{"compound": "m-hafnium oxide", "system": "Zr_Hf–S_O, charge +1, spin 1/2, on the O site with 3 Hf at a mean 2.08 Å, about C1 symmetry, nucleus: S with 2 O at 2.35 to 2.58 Å, 3 Hf at 2.43 to 2.78 Å and 1 Zr at 2.89 Å, part of the defect and with the most spin", "method": "HSE06", "remark": "this charge is never the stable one; the isotropic part lacks core polarization", "smallest-magnitude principal value of the ³³S hyperfine tensor [MHz]": -30.7, "principal component of A(³³S) with the second-largest magnitude [MHz]": -31.3, "³³S principal hyperfine coupling constant of largest magnitude [MHz]": 145}
{"compound": "rock-salt magnesium oxide", "system": "S_O defect, charge +1, spin 1/2, about D2h symmetry, nucleus: S with 6 Mg at 2.31 to 2.33 Å, part of the defect and with the most spin", "method": "HSE06", "remark": "the isotropic part lacks core polarization", "smallest-magnitude principal value of the ³³S hyperfine tensor [MHz]": -49.7, "principal component of A(³³S) with the second-largest magnitude [MHz]": -50.1, "³³S principal hyperfine coupling constant of largest magnitude [MHz]": 117}